First-principles data

We ran DFT (PBEsol) on grain-boundary diffusion of Bi along the Σ11 (113)[1-10] symmetric tilt boundary of fcc Rh (remark: the same calculation in r2SCAN missed its lab check) and found that its energy of substitutional Bi above the most favourable Bi configuration there is 0.00 eV and its E(Bi_Rh + V_Rh pair) − E(most stable Bi state there) is 0.68 eV.
We ran DFT (PBEsol) on Bi hopping along the coincidence-site interface of Cu(111) with Si-terminated cubic 3C-SiC(111) (domain-matched at 13:9 surface unit cells, 13.9° twist, SiC carrying strains of -1.4% and -1.4%) (remark: the same calculation in r2SCAN missed its lab check; an idealized interface) and found that its energy of substitutional Bi above the most favourable Bi configuration there is 0.00 eV and its E(Bi_Cu + V_Cu pair) − E(most stable Bi state there) is 0.61 eV.